Calculated properties

| Formula | Case | Method | Remark | Result |
|---|---|---|---|---|
| gaseous ZnH(hmds) | name: (bis(trimethylsilyl)amido)hydridozinc | ωB97M-V//ωB97X-D3(BJ) | - | positive-ion energy change on relaxing from the neutral's geometry -0.45 eV |
| an isolated pair of neutral Ar and Sc atoms | lowest electronic state found, spin-unrestricted | scalar-relativistic r2SCAN | spin-contaminated, so the true ground state's may differ | net number of unpaired spins at a separation of 0.45 Å 1; net number of unpaired spins at a separation of 2.2 Å 1; net number of unpaired spins at a separation of 2.4 Å 1; net number of unpaired spins at a separation of 2.6 Å 1; net number of unpaired spins at a separation of 2.8 Å 1; net number of unpaired spins at a separation of 3 Å 1 |
| bromine transfer from adsorbed TaBr₄ to the N-terminated ε-TaN(101̄1) surface to form adsorbed TaBr₃ | - | optB88-vdW//rev-vdW-DF2 | the same calculation in rev-vdW-DF2 missed its lab check | activation energy from the adsorbed reactant 0.24 eV |
| hydroxylated monoclinic HfO2(-111), with 2.3 terminal OH and 2.3 bridging OH per nm² | Cl atom (bonded to Hf of the surface; accepting an H bond from O) of reacted ZrCl4 (split into Cl3Zr (on Hf and O) and Cl (on Hf)), coverage 0.76 per nm² | PBEsol ΔSCF on r2SCAN+rVV10 geometries | its lab check passed, but had no case like this; other products may be lower | Cl 2p3/2 BE (vs. E_vac of the adsorbate-free surface, one-point calibration to experiment) 202.68 eV |
| freestanding (111)-oriented Hf₀.₅Zr₀.₅O₂ thin film 4 cation layers thick, cut from the ferroelectric orthorhombic Pca2_1 phase | polar axis c, Hf and Zr in alternate planes, with 4 H2O taken up on each face and 1 × (H⁺ taken off on the positive face and H⁺ added on the negative face) per 45 Å² cell | r2SCAN+rVV10 | not checked against measurements | effective coordination number (ECoN) of cation layer 1 from the positive polar face 6.9; effective coordination number (ECoN) of cation layer 2 from the positive polar face 6.8; effective coordination number (ECoN) of cation layer 3 from the positive polar face 6.8; effective coordination number (ECoN) of cation layer 4 from the positive polar face 6.7 |
| fluorinated (101̄0) facet of wurtzite-phase ZnO carrying 11.9 F per square nanometre | reaction Zn* + 2 F* + 2 CF3COOH(g) → Zn vacancy + Zn(CF3COO)2(g) + 2 HF(g) at a top Zn atom (originally bonded to 4 F and 1 O), 1.34 nm² cell | r2SCAN+rVV10 | this method missed its lab check on which materials etch; the surface is metastable, as it has a lower form | energy of the overall reaction per atom removed 2.28 eV |
| atomic Ir adlayer on Al/Ir-terminated IrAl(110) | 1.02 nm² cell | rev-vdW-DF2 | not checked against measurements | E_f per adsorbate at 1.0 nm⁻² (average, referenced to bulk Ir) 1.71 eV; E_f per adsorbate at 15.6 nm⁻² (average, referenced to bulk Ir) 0.35 eV |
| a free-standing (001) film of 4 cation layers cut from polar orthorhombic (Pca21) ZrO2 | polar axis c, with 1 × (F⁻ added on the positive face and O replaced by F on the negative face) per 27 Å² cell | one-shot HSE06 on r2SCAN+rVV10 orbitals and geometries | not checked against measurements; the k-mesh can miss a band edge | electron affinity E_vac − E_C (bulk E_C, surface with positive bound polarization charge) 1.91 eV; bulk-referenced electron affinity (negative polarization face) 3.04 eV |